DFT results

We ran r2SCAN on orthorhombic Sr2MnGa2O6 (Cmce) and found that its largest spin moment on one atom is 4.540 μB.
When Sr2HfSnO6 (P4/m) (+1% biaxial strain in the (001) plane) is calculated with MACE-MPA-0+D3(BJ) (machine-learned potential), the energy relative to the unstrained cell is 2.402 meV/atom and the mean in-plane stress, positive in tension is 2.792 GPa.
When CsLuSn2O6 (I-42m) is calculated with PBEsol, the energy of formation is -2.00 eV/atom.
We ran PBE on monoclinic IrPt (C2/m) (under an applied pressure of 2 GPa) and found that its volume is 15.0 Å³/atom.
We ran PBE+U on orthorhombic CsYNiF6 (Imma) and found that its net moment is 0.00 μB/atom.
We ran PET-OMat-S (machine-learned potential) on monoclinic RuCo4Si10 (C2/m) (-1.5% [010] uniaxial strain) and found that its volume is 13.2 Å³/atom.
When orthorhombic CaSrRu2O6 (Amm2) is calculated with MACE-MPA-0 (machine-learned potential) (remark: without LO-TO splitting), the top optical phonon is 552 cm-1.
We ran LDA on orthorhombic Mg2Zn3O5 (Imm2) (-1.5% (001) biaxial strain) and found that its energy relative to the unstrained cell is 1.446 meV/atom and its mean in-plane stress, positive in tension is -1.365 GPa.
When tetragonal RhCuAl4 (P4/mmm) (under an applied pressure of 2.5 GPa) is calculated with PW91, the volume is 16.5 Å³/atom.
When orthorhombic SnGe3O8 (Immm) (-1.2% [010] uniaxial strain) is calculated with HSE06@PBE, the calculated smallest direct gap is 3.086 eV.
When cubic VZr (Pm-3m) (+2.4% [001] uniaxial strain) is calculated with MACE-MPA-0 (machine-learned potential), the volume is 18.7 Å³/atom.
When trigonal SnSiC2 (P3m1) is calculated with GLLB-SC, the hole mass (harmonic mean over directions) is 0.447 m_e.